{"formula": "AuCo4GaS8", "sg": "F-43m", "xc": "PET-OMat-S (machine-learned potential)", "Voigt–Reuss–Hill shear modulus [GPa]": 53.10, "Hill-averaged Young's modulus [GPa]": 136.8, "single-crystal elastic constant C11 [GPa]": 169.9, "single-crystal elastic constant C12 [GPa]": 76.69, "single-crystal elastic constant C44 [GPa]": 57.92, "VRH Poisson's ratio": 0.288}
{"formula": "TiVSiGe", "sg": "Pm", "xc": "PBEsol", "volume per atom [Å³ per atom]": 14}
{"formula": "tetragonal YAgOS", "sg": "I-4m2, no. 119", "xc": "PBE", "a-axis length [angstrom]": 5.222, "length of lattice vector c [angstrom]": 10.76, "density [g cm⁻³]": 5.540, "mean nearest-neighbour distance [angstrom]": 2.490}
{"formula": "trigonal HfMoCN", "sg": "P3m1, no. 156", "case": "-3% (0001) biaxial strain, out-of-plane dimension fixed", "xc": "PBEsol", "mean nearest-neighbour distance [angstrom]": 2.159, "min. Mo–1NN distance [angstrom]": 2.119, "longest Mo bond length in the first coordination shell [angstrom]": 2.139}
{"formula": "orthorhombic Cd2ZnS2Se", "sg": "Imm2, no. 44", "case": "-2.4% (010) biaxial strain, out-of-plane dimension fixed", "xc": "PBE", "remark": "doubtful", "static k value": 10}
{"formula": "orthorhombic ordered Ta0.5Nb0.5N", "sg": "Amm2, no. 38", "case": "+0.5% uniaxial strain parallel to [100]", "xc": "PBE", "volume per atom [Å³ per atom]": 11}
{"formula": "cubic Cu2O", "sg": "Pn-3m, no. 224", "case": "+1.5% uniaxial strain parallel to [111]", "xc": "MACE-MPA-0+D3(BJ) (machine-learned potential)", "frequency of the lowest Γ-point optical mode (negative values denote imaginary frequencies) [cm-1]": 50.03}
{"formula": "trigonal GaAlNSb", "sg": "P3m1, no. 156", "xc": "LAK", "electronic density of states near the Fermi level (within about 0.2 eV) [states/eV per atom]": 0.331}
{"formula": "C16 Zr2Ni", "sg": "I4/mcm", "case": "+1.6% biaxial strain in the (001) plane, other dimensions held", "xc": "MACE-MPA-0 (machine-learned potential)", "E_strained − E_unstrained [meV atom⁻¹]": 8.027, "mean in-plane normal stress in the tension-positive convention [GPa]": 4.169}
{"formula": "PtPdNi2Si4", "sg": "Pm", "case": "+2% biaxial strain in the (100) plane", "xc": "PBE", "volume per atom [Å³ per atom]": 14}
{"formula": "hexagonal LaFeNi4", "sg": "P-6m2, no. 187", "xc": "PBEsol", "a-axis length [angstrom]": 4.958, "length of lattice vector c [angstrom]": 3.917, "density [g cm⁻³]": 8.553, "mean nearest-neighbour distance [angstrom]": 2.498}
{"formula": "μ-phase Ta7Fe6", "xc": "PBEsol", "volume per atom [Å³ per atom]": 14}
{"formula": "monoclinic CdMg5Te6", "sg": "C2, no. 5", "xc": "optB88-vdW", "electron band mass [m_e]": 0.40}
{"formula": "Pb2ZrHfO6", "sg": "Cm", "case": "on the lattice of Pb2ZrTiO6", "xc": "PBE", "remark": "without LO-TO splitting", "highest phonon wavenumber at q = 0 (without LO–TO splitting) [cm-1]": 804}
{"formula": "monoclinic TiSi3O8", "sg": "C2/m, no. 12", "xc": "r2SCAN", "theoretical Eg^dir [eV]": 2.215}
{"formula": "ZrSi2O6", "sg": "C2", "case": "+1% uniaxial strain along [100]", "xc": "RPBE", "remark": "doubtful", "electron band mass [m_e]": 1.23}